Simulation summary

Ru diffusion in Mo (bulk) was studied in DFT (r2SCAN) (remark: this method missed its lab check), where its excess energy of Ru on a substitutional site over the most favorable Ru configuration there equals 0.00 eV and its E(Ru_Mo + V_Mo pair) − E(most stable Ru state there) equals 2.68 eV.

Within DFT (r2SCAN), Ru diffusion along the coincidence interface of Cu(111) with Ru(0001) (matched at 13:12 surface cells, rotated by 16.1°, Ru strained by -2.7% and -2.7%) (remark: this method missed its lab check; an idealized interface) is found to have an excess energy of Ru on a substitutional site over the most favorable Ru configuration there of 0.00 eV and an E(Ru_Cu + V_Cu pair) − E(most stable Ru state there) of 0.79 eV.

Within DFT (PBEsol), ruthenium diffusion along the Σ11 (113)[1-10] symmetric tilt grain boundary in face-centered cubic iridium (remark: the same calculation in r2SCAN missed its lab check) is found to have an excess energy of Ru on a substitutional site over the most favorable Ru configuration there of 0.00 eV and an E(Ru_Ir + V_Ir pair) − E(most stable Ru state there) of 1.67 eV.

Ru diffusion along the Σ5 (210)[001] symmetric tilt grain boundary in fcc Rh was studied in DFT (PBEsol) (remark: the same calculation in r2SCAN missed its lab check), where its excess energy of Ru on a substitutional site over the most favorable Ru configuration there equals 0.00 eV and its energy of the Ru interstitial/interstitialcy relative to the lowest-energy Ru configuration there equals 1.27 eV.

migration of ruthenium in the plane of the coincidence interface between Ir(111) and the Ti-terminated (111) face of TiN (near-coincidence 16:13 cell, rotated through 13.9°, TiN layer under 0.8% and 0.8% in-plane strain) was studied in DFT (r2SCAN) (remark: this method missed its lab check; an idealized interface), where its excess energy of Ru on a substitutional site over the most favorable Ru configuration there equals 0.00 eV.